r2SCAN meta-GGA predicts that FeIr₂ intermetallic (Immm) has a G of 140 GPa and an E of 360 GPa.
r2SCAN meta-GGA gives Cu₂AuAl₃O₆ (copper gold aluminum oxide) (P-3m1) a cell volume per atom of 10 Å³/atom.
r2SCAN meta-GGA gives a neutral Ge vacancy in CaMg15Ge16AsN31 (P1) (Ge-rich) a formation energy of 0.1 eV.
HSE06+D3 predicts that Bi3Al3W2S13 (P312) has a calculated bandgap energy of 1.3 eV.
r2SCAN meta-GGA predicts that the (201) surface of HfNiCu2 (Pmmn) (no spin) has a WF of 4.3 eV.
r2SCAN+rVV10 gives Be₇O₆S (10-10) (P6₃) (remark: from the mean of two faces 0.5 eV apart) an E_vac − E_VBM (semilocal DFT) of 6.89 eV and an electron affinity χ from a semilocal functional of -0.05 eV.
r2SCAN+U+rVV10 predicts that Mn₄H₁₇P₉O₂₃ (P1) has a ΔE_f of -1.6 eV/atom.
DFT (PBEsol) gives the (01-15) surface of YTa3C4 (R-3m) a WF of 2.9 eV.
the study of doping limits (r2SCAN+rVV10, against HSE06's band edges) gives In₃GaN₄ (indium gallium nitride) (I-42m) a p-type doping limit above the VBM of 0.10 eV and an n-type pinning energy below the CBM of -2.65 eV.
r2SCAN meta-GGA gives Ta₆Au₃N₂ (tantalum gold nitride) (P6₃/mcm) a ΔE_f of -0.5 eV/atom.
an estimate of Ce³⁺'s light (r2SCAN+U ΔSCF and a learned potential's force constants, scaled to measurement) gives tetragonal BaO₂ (I4/mmm) an estimated E_em (Ce³⁺, 5d→4f) of 2.76 eV.
r2SCAN+rVV10 gives Zn₆As₃Br₂Cl (Pbam) a cell volume per atom of 23 Å³/atom.
r2SCANh gives CaY2Co2Si3O12 (I41/acd) a calculated E_g (direct) of 3.53 eV, a calculated density of 4.63 g cm⁻³ and a decomposition energy ΔE_d (compound minus competing phases) of -13 meV/atom.
r2SCAN meta-GGA predicts that V₃Ru₂Au₂ intermetallic (I4/mmm) has a G of 68 GPa and an E of 180 GPa.
r2SCAN meta-GGA gives Ta₉S (tantalum sulfide) (P4/nmm) a calculated density of 15.40 g cm⁻³, a decomposition energy ΔE_d (compound minus competing phases) of 22 meV/atom, a cohesion energy of 7.66 eV/atom and a N(E_F) of 0.99 per eV per atom.
the study of adsorption in HSE06 (starting from r2SCAN's structures) gives Sc₂SiAs (010) (Cmcm) an E_ads(O) from HSE06 of 0.32 eV.